crystal; symmetry; system; theory; remark; result
Y2NiF8; C2/m, #12; -; PBEsol; doubtful; electron effective mass 6.79 m_e
La8Si5As; I-4, #82; neutral Va(La) (site 2 of 2), 28-atom supercell, elemental reference states; r2SCAN; -; formation energy 2.93 eV
Fe3Pd4Ni; C2/m, #12; Co(Pd), 1/16 substitution; HSE03; doubtful: the cells may be in different spin or electronic states, so their differences needn't come from the stated change; "density of states within about 0.4 eV of the Fermi level 0.334 states/eV per atom; spin polarisation near the Fermi level -41.46 %; net spin moment of the cell 50.12 μB; largest spin moment on one atom 3.644 μB"
HgPbO3; R-3, #148; -; PBEsol; -; theoretical band gap 0.00 eV
MoPd6Zn; P4/mmm, #123; -; HSE06; -; density of states within about 0.4 eV of the Fermi level 0.300 states/eV per atom
(11-20)-oriented FeCo3Ni2 surface; P3m1, #156; 3.7 Å thick film; HSE06; -; "density of states within about 0.2 eV of the Fermi level 0.172 states/eV per atom; spin polarisation near the Fermi level 27.48 %; largest spin moment on one atom 3.294 μB"
CoPdSi; P4/nmm; (100) surface, 10.5 Å film; r2SCAN; -; theoretical band gap 0.00 eV
(100)-oriented CaAg2GeS4 surface; I222, #23; 10.2 Å thick film; rev-vdW-DF2; doubtful: it includes the strain energy of another functional's geometry; surface energy 0.39 J/m2
CsCdZn3As3; Pmm2, #25; neutral Va(As) (next to 2 Cd and 2 Zn), calculated in a cell of 32 atoms; PBEsol; doubtful: the moment doesn't fit the electron count, so bands are partly filled on this k-mesh; "net spin moment of the cell 0.696 μB; largest spin moment on one atom 0.088 μB"
TaCo2Ni; I-4m2, #119; -; PBEsol+SOC; -; magnetic moment 0.38 μB/atom
TaCo2Al5; I4/mmm, #139; -; PET-OMat-S (machine-learned potential); without LO-TO splitting; highest zone-center phonon 383 cm-1
Cu3Au-type Ni3In; -; Sb(In), 1/8 substitution; r2SCAN; -; "density of states within about 0.4 eV of the Fermi level 0.723 states/eV per atom; net spin moment of the cell 6.449 μB; largest spin moment on one atom 0.339 μB"
ordered MgSn0.5Si0.5N2; P21, #4; neutral Va(N) (site 1 of 4), calculated in a cell of 32 atoms; PBEsol; -; "net spin moment of the cell 0.995 μB; largest spin moment on one atom 0.088 μB"
Pd2Si; P31m, #157; -; v2-sregTM; -; density of states within about 0.4 eV of the Fermi level 0.226 states/eV per atom
(100)-oriented Pd3Ni7 surface; C2/m, #12; 19.1 Å thick film; r2SCAN; -; surface energy 2.01 J/m2
NaMg2AlS4; I-42m, #121; -; WC; -; "elastic constant C44 24.88 GPa; Poisson's ratio (Hill average) 0.353; longitudinal speed of sound in a polycrystal 5.101 km/s; transverse speed of sound in a polycrystal 2.430 km/s; elastic Debye temperature 287.7 K"